DFT results

scandium trialuminide [Pm-3m], Nb-on-Al substitution (NbAl) by optB86b-vdW on r2SCAN geometries (remark: not checked against measurements) → solution energy of Nb relative to bulk Nb and bulk Al 1.03 eV
HfO2 (amorphous, 6.7 surface OH per nm²), C atom (bonded to 2 H, O and C) of intact adsorbed SiMe3(OEt), coverage 0.84 per nm² by r2SCAN on r2SCAN+rVV10 geometries (remark: one small patch, and a learned potential made the glass) → Bader atomic charge q(C) in the electronic ground state 0.45 e, Bader charge on core-ionised C, counting the hole's positive charge -0.61 e, core-hole-induced increase in the adsorbate's Bader electron count (overestimates CT) 0.11
(111) face of bare copper, ordered monolayer of the carboxylic acid C13H23F3O2 (R-COOH → RCOO* + ½ H2, R = 12,12,12-trifluorododecyl), 3.04 molecules per nm², 1 per cell by rev-vdW-DF2 (remark: this kind of calculation missed its lab check; such tilts were far too large) → tail tilt angle θ from the surface normal 57 degrees
non-crystalline In–Ga–Zn oxide with [In]:[Ga]:[Zn] = 1:1:2, O atom (bonded to 1 In, 1 Ga and 1 Zn; 2.51 Å from the defect) at interstitial H (charge -1; as H on metal; nearest metals Zn at 1.7 Å, Ga at 1.7 Å, Zn at 2.9 Å, Zn at 3.0 Å and In at 3.3 Å) by HSE06 on r2SCAN geometries (remark: such values missed their lab check; a learned potential made the glass; usually not the lowest form at this charge; includes a lasting rearrangement of the glass) → ¹⁷O quadrupole coupling constant (C_Q) 6.24 MHz
θ-tantalum mononitride [P-6m2], Zn-on-Ta substitution (ZnTa) by r2SCAN (remark: not checked against measurements) → relaxation volume -0.4 Å3, local moment of the impurity atom 0.1 μB, ΔM_tot (defective minus pristine cell) 2.0 μB, strain derivative of the formation energy under tensile biaxial strain in the (001) plane -43 meV/%, strain derivative of the defect formation energy under uniaxial tension along [100] -15 meV/%
amorphous In-Ga-O with In:Ga = 3:1, O atom (bonded to 4 In; 3.47 Å from the defect) at an O vacancy (charge 0; the missing O was bonded to 3 In and 1 Ga; nearest metals Ga at 1.6 Å, In at 1.9 Å, In at 2.4 Å, In at 2.5 Å and In at 3.7 Å) by r2SCAN (remark: such values missed their lab check; a learned potential made the glass) → ¹⁷O quadrupole coupling constant (C_Q) -1.51 MHz, electric field gradient asymmetry parameter 0.86
Al(CH3)ClI(ads) → Al(CH3)I(ads) + Cl(ads) on Al-terminated Al3Ti(110) by harmonic transition-state theory on rev-vdW-DF2 (remark: this method missed its lab check on barriers) → log10 of the forward rate coefficient in s⁻¹ at 200 °C 10.6, log10 of the forward rate coefficient in s⁻¹ at 300 °C 11.0, log10 of the forward rate coefficient in s⁻¹ at 400 °C 11.3, base-10 logarithm of the per-site reverse rate constant in s⁻¹ at 300 °C and unit coverages 12.4, base-10 logarithm of the reactive sticking coefficient at 300 °C 0.0
gaseous Rh(EtCp)(cod)⁺, doublet, cation of: (1,5-cyclooctadiene)(ethylcyclopentadienyl)rhodium by ωB97X-D3(BJ) → ZPE 8.916 eV
titanium disilicide [Fddd], hop of a host Si atom into an adjacent Si vacancy, 2.67 Å jump with fractional vector 0, 0.32, 0, with a the shortest axis and c the longest by r2SCAN + a wind-force scattering model (remark: this method missed its lab check; its sign is often wrong in transition metals) → electron-wind coefficient K = Z*_wind ρ for current along the jump (negative for a push along the electron flow) -105 μΩ cm
gaseous SiEt2Cl2⁻, doublet, anion of: dichlorodiethylsilane by ωB97X-D3(BJ) (remark: the ion is at best metastable) → ZPE 3.654 eV
a shorted capacitor of tetragonal (P4mm) PbTiO3 (001) between Pd(001) electrodes, 17 cation planes thick, ending in TiO2, fcc Pd strained to fit the film, abrupt single-domain model, at the interface that the polarization points toward by r2SCAN+rVV10 (remark: not checked against measurements) → interplanar distance from the film's interfacial cation layer to the nearest electrode plane 2.00 Å, intralayer buckling of the electrode's 1st layer 0.00 Å, Bader charge summed over the near half of the electrode, per interface area -1.17 e/nm², average Bader charge of the film's outermost O atoms -1.20 e, z(outermost O) − z(outermost cations) in the film (z pointing outward) -0.29 Å
beta-silicon nitride, H-P pair (H_i–P_Si), net spin 0 μB at charge 0 and 1 μB at charge -1 by HSE06 (remark: it has rearranged away from the named sites; one charge is never the lowest (negative U)) → (−/0) thermodynamic transition level above the valence band edge 4.49 eV, (−/0) thermodynamic transition level below the conduction band edge 1.27 eV
second transition state in the aqueous cleavage of the Si-N bond of Si(OH)2-NH in the ring Si(OH)2NH(SiH2NH)2 (a cluster model of silicon nitride) by F⁻, 3 further explicit waters, etchant at 1 mol/L, associative path; at this point: H transfer by ωB97M-V/SMD//B3LYP-D4 → bond order (Wiberg) of the Si–N linkage to the departing fragment 0.48, IAO partial charge of the central Si 1.83 e, IAO charge on the leaving N -1.07 e
Bi3/H-Si(111), with one H on every top Si atom, lowest form found, unreacted with the surface by PBEsol (remark: the same calculation in r2SCAN+rVV10 missed its lab check; rests on an intact structure that is metastable against reacting with the surface) → per-atom dissociation energy of the supported cluster into isolated adatoms 1.78 eV, dissociation energy for loss of one atom as an isolated adatom 2.45 eV
gas-phase reaction Al2Me6 → 2 AlMe3 by a collision-limit estimate on ωB97M(2)//PBE0-D3(BJ) (remark: not checked against measurements) → log10(k∞,max/s⁻¹) at 200 °C 10.7, log10(k∞,max/s⁻¹) at 300 °C 12.0, log10(k∞,max/s⁻¹) at 400 °C 13.0
gas-phase DI process e⁻ + WF(OH) → 2e⁻ + WF⁺ + OH by CCSD(T)//ωB97X-D3(BJ) (remark: not checked against measurements; a ground state's spin is unsure) → 0 K thermochemical limit for the reaction 13.42 eV
a-SiO2 with an OH site density of 4.1 sites/nm², reaction [C2H3O2]* + HfCp(NMe2)3 → NMe2* + [C2H3O2]Hf(C5H5)(NMe2)2 (HfCp(NMe2)3 = (cyclopentadienyl)tris(dimethylamido)hafnium) at a full inhibitor layer of acetic acid (bound by AcOH + OH* → C2H3O2* + H2O; 3.4 per nm²), less one molecule per cell,, 1.45 nm² cell by ωB97M-V//r2SCAN+rVV10 (remark: not checked against measurements; one patch of a glass that a learned potential made; the slab has a lower form) → reaction energy with the products still adsorbed, referenced to the separated reactants -1.11 eV
OsAl [Pm-3m], interstitial H (H_i) diffusion, no tunneling by RPBE + harmonic transition-state theory on rescaled r2SCAN geometries and vibrations (remark: not checked against measurements) → log₁₀ D (D in m²/s) at 100 °C -9.5, log₁₀ D (D in m²/s) at 400 °C -8.2, log₁₀ D (D in m²/s) at 800 °C -7.6, diffusion activation energy Q (from the slope of the Arrhenius plot at 400 °C) 0.22 eV, log10 of the diffusion pre-exponential factor D0 (m²/s) at 400 °C -6.5
splitting of adsorbed CH2CHCH into adsorbed CHCHCH and one hydrogen adatom on the silicon-terminated (10-11) plane of hexagonal MoSi2 by r2SCAN+rVV10//rev-vdW-DF2 (remark: the same calculation in rev-vdW-DF2 missed its lab check) → intrinsic activation energy of the surface step, from the adsorbed reactant 0.59 eV
dissociation of gaseous FeS into Fe and S atoms by PBE0-D3(BJ)//ωB97X-D3(BJ) (remark: not checked against measurements) → BDE(0 K) 3.38 eV
N–Co pair (neutral atoms, isolated), lowest electronic state found, classical scattering by the repulsive part of the potential, Co striking N at rest, by laboratory energy by scalar-relativistic r2SCAN (remark: not checked against measurements) → −(1/N)(dE/dx)_n at E = 521 eV 296 eV Å², −(1/N)(dE/dx)_n at E = 1562 eV 532 eV Å², −(1/N)(dE/dx)_n at E = 5207 eV 887 eV Å², −(1/N)(dE/dx)_n at E = 15622 eV 1120 eV Å²
solid Rh(C8H12)(C7H7O) (C8H12 has SMILES CC1=C(C)C(C)=C1C, C7H7O has SMILES CC([O-])=C1C=CC=C1), molecular crystal, space group P-1, 2 formula units per primitive cell, hypothetical packing copied from the Co analogue by r2SCAN+rVV10//rev-vdW-DF2 (remark: the same calculation in rev-vdW-DF2 missed its lab check on differences between like compounds) → ΔE_sub (static, no vibrations) 116.7 kJ mol⁻¹, ΔH_sub(298 K) estimated as ΔE_static − 2RT 111.7 kJ mol⁻¹
W(001)/o-Hf0.5Zr0.5O2/W(001) heterostructure with excess O at an areal density of 6.0 nm⁻², interstitial O (3.0 Å into the electrode from the electrode's outer plane that the polarization points towards; nearest its centre are O at 0.0 Å, W at 2.0 Å and W at 2.0 Å) in a stack by PBEsol on r2SCAN geometries (remark: atoms' shifts narrowly missed their lab check; one small model of the interface; the stack has a lower, rebuilt form) → initial-state ΔBE(W 4f) due to the defect (avg. of 2 atoms, lower ΔBE of 2 site types 3.6 Å from defect center) 0.01 eV, initial-state W 4f core-electron binding energy shift (ΔCEBE) induced by the defect on one atom lying 3.6 Å from its centre, the higher in value of 2 classes at that radius 0.05 eV, defect-induced W 4f XPS binding energy shift in the initial-state approximation for the one atom of the lower-valued of 2 types located 3.7 Å from the center of the defect -0.08 eV, initial-state W 4f core-electron binding energy shift (ΔCEBE) induced by the defect on one atom lying 3.7 Å from its centre, the higher in value of 2 classes at that radius 0.02 eV, initial-state shift in the 4f binding energy of one tungsten atom caused by the defect centered 3.9 Å away 0.02 eV
Hf-substituted perovskite SrTiO3 (5 Hf on Ti sites per 8 formula units), one quasi-random cell, stress-free, space group P1 by r2SCAN+rVV10 (remark: not checked against measurements) → Δr_max(O) from the ideal site 0.51 Å
gas-phase dissociative ionization e⁻ + SiMe2(CF3) → SiMe2 + CF3⁺ + 2 e⁻ by r2SCAN-D4//ωB97X-D3(BJ) (remark: not checked against measurements) → 0 K thermochemical limit for the reaction 11.93 eV
the second intermediate in the aqueous cleavage of the Si-Si bond of SiH2(SiH3)-SiH3 (a cluster model of silicon) by F⁻ with NH4⁺, 3 further explicit waters, etchant at 1 mol/L, its parts already together, associative path; at this point: with the bond broken and a new group on the center by B3LYP-D4/C-PCM → interatomic distance r(Si-Si) for the bond to the departing group 3.999 Å, silicon–fluorine distance in the new bond 1.663 Å, angle between the newly bound group and the leaving group at the reaction center 94 degrees
low-density non-crystalline InGaZnO4 (mass density 5.53 g/cm³), O atom (neighbours Ga at 1.83 Å (which has 4 O), Zn at 1.91 Å (3 O), Zn at 1.91 Å (4 O); 2.93 Å from the defect) at an O vacancy holding two H (charge +1; as two H on metals; the missing O was bonded to 1 Ga and 2 Zn; nearest metals Zn at 1.8 Å, Ga at 2.2 Å, Zn at 2.5 Å, Zn at 3.3 Å and Ga at 3.7 Å) by LAK on r2SCAN geometries (remark: a learned potential made the glass; the structure isn't a minimum in HSE06; this form is never the stable one in HSE06) → isotropic ¹⁷O hyperfine constant a_iso -12.3 MHz, ¹⁷O HFC tensor principal value of least magnitude 0.0 MHz, principal value of A(¹⁷O) with the second-largest magnitude 0.4 MHz, largest-magnitude principal value of the ¹⁷O hyperfine tensor -37.4 MHz
O-centered Al₂O dangling bond near the monolayer MoS2–amorphous Al2O3 interface after H addition, 1.7 Å into the amorphous Al2O3 from interface 1 by HSE06+D3(BJ) (remark: one site in one model; a lower structure may be missing; not checked against measurements) → H binding energy at fixed charge state q = 0 (free-atom reference, positive = bound) 5.57 eV, binding energy (positive if bound) relative to a free H atom (Fermi level at the VBM of monolayer MoS2) 5.57 eV, binding energy (positive if bound) relative to a free H atom (Fermi level at mid-gap of monolayer MoS2) 4.65 eV, binding energy (positive if bound) relative to a free H atom (Fermi level at the CBM of monolayer MoS2) 3.59 eV
gas-phase reaction La(NEt2)3 → La(NEt2)2 + NEt2 by CCSD(T)//PBE0-D3(BJ) (remark: not checked against measurements) → BDE_298 339.4 kJ mol⁻¹
gas-phase reaction Hf(CH3O)(MeCp)2(CH3) + HOSiH2OSiH2OH → Hf(OSiH2OSiH2OH)(CH3O)(MeCp)(CH3) + MeCpH, second reactant: a molecular model of a pair of neighbouring silanols; surface modeled: silica; MeCpH: 1-methylcyclopentadiene by transition-state theory with Eckart tunneling on PW6B95-D3(BJ)//ωB97X-D3(BJ) (remark: not checked against measurements; a proton relay through the neighboring OH wasn't searched, and can be far lower) → log10 of the high-pressure-limit rate constant (cm³ molecule⁻¹ s⁻¹) at 100 °C -22.1, log10 of the high-pressure-limit rate constant (cm³ molecule⁻¹ s⁻¹) at 200 °C -21.2, log10 of the high-pressure-limit rate constant (cm³ molecule⁻¹ s⁻¹) at 300 °C -20.5, log10 of the high-pressure-limit rate constant (cm³ molecule⁻¹ s⁻¹) at 400 °C -20.0
O_i in a supercell of amorphous Al2O3 between TaN(001) electrode slabs, 2.9 Å inside the electrode from interface 1, 8.0×10¹³ per cm² by r2SCAN (remark: one site in one model; the defect moves or rebonds away from this site; includes a wider rearrangement of the stack; not checked against measurements) → ΔEf at the gate-electrode Fermi level, O2 molecules as reference -2.44 eV
tetragonal (P42/nmc) Hf0.5Zr0.5O2 with Gd on 18.8% of the cation sites and compensating vacancies on 4.69% of the O sites, stress-free, one quasi-random Hf13Zr13Gd6O61 cell by HSE06 on r2SCAN+rVV10 geometries (remark: the same calculation in r2SCAN+rVV10 missed its lab check; the polar phase is strongly distorted; a more distorted form of the stress-free polar phase is lower; the tetragonal cell is distorted, and is tetragonal only on average; nearer to cubic than to tetragonal) → energy difference from the polar Pca2_1 phase, E − E(Pca2_1) -76.4 meV per formula unit